| Formula | Symmetry | System | Theory | N(E) within ~0.2 eV of EF [states/eV per atom] |
|---|---|---|---|---|
| scandium(III) nitride | #225 | +2% [111] uniaxial strain | PBE | 0.026 |